With r2SCAN, we obtain for intermetallic Pr2CuIn in #225 a D_calc of 7.02 g/cm^3 and a total DOS at the Fermi energy of 0.905 per eV per atom. Calculations on MgCl2·2H2O in C2/m with BSE on r2SCAN yield a linear dichroism at the O 1s absorption edge of 9.27 Mb and a Bethe-Salpeter exciton binding energy Eb of the first O 1s absorption peak of 2.6 eV. With r2SCAN, we obtain for Ni3Si7P10 in C2 a D_calc of 3.29 g/cm^3 and a cohesive energy of 4.33 eV atom⁻¹. Calculations on Cd5I2Te4 in #115 with mBJ yield a theoretical minimum direct gap minus fundamental gap with the modified Becke–Johnson potential of 0.00 eV. With HSE06, we obtain for the lithium hafnium nitride Li2HfN2 in #164 a formation energy per atom of -1.25 eV atom⁻¹. Calculations on ICl in P21/c with r2SCAN+rVV10 yield an electron DOS mass of 3.63 m₀, a smallest principal value of the conduction-band effective mass tensor of 1.06 m₀, an electron effective mass in the heaviest direction of 5.05 m₀, a CB to CB+1 separation ΔE at the CBM k-point of 0.06 eV, a hole density-of-states effective mass of 4.84 m₀ and a lowest hole effective mass in any crystal direction of 1.79 m₀. Calculations on the radium strontium hafnium oxide RaSrHf2O6 in #63 with r2SCAN yield a total (electronic + ionic) dielectric constant of 53.1. Calculations on trisodium orthoborate in #36 with HSE06, on the structure from r2SCAN, of the electrons alone, at long wavelengths yield a n (HSE06) of 1.511 and a birefringence Δn calculated with HSE06 of 0.063. As measured, YC2 (I4/mmm) has a density of 4.528 g/cm³ (CaC2 type) and a cohesive energy of 6.81 eV per atom (tetragonal, atomization energy from thermochemical data at 298 K). Calculations on CaC2-type yttrium dicarbide with r2SCAN yield a D_calc of 4.49 g/cm^3, a cohesive energy of 6.81 eV atom⁻¹ and a total DOS at the Fermi energy of 0.25 per eV per atom. Calculations on BaK6O20P8 in #2 with HSE06 yield a theoretical direct gap Eg^dir of 6.59 eV. Calculations on ordered LiMg0.5Zn0.5 in #216 with PBEsol yield a volume of 16.9 Å3/atom. Calculations on LiO5S2Ti2Y2 in #71 with r2SCAN, from the optical spectrum yield a free-carrier plasma frequency ωp of 1.95 eV. Calculations on Cl2I2La3O12Y in #18 (compare: mixture) with PBEsol yield a GGA-PBEsol bandgap Eg of 2.72 eV. With r2SCAN+rVV10 with independent particles and HSE06's gap, where absorption reaches 1 per μm, we obtain for the yttrium palladium bromide Y6PdBr10 in #2 (remark: by direct transitions alone, 0.15 eV above the indirect gap) an optical absorption edge taken at α = 1 μm⁻¹ of 0.87 eV. Calculations on intermetallic Y2TiAl3 in #166 with r2SCAN yield a theoretical Eg of 0.00 eV. Calculations on NaAgSc2S4 in C2/m with r2SCAN yield a ΔE vs. competing phases of 14 meV per atom.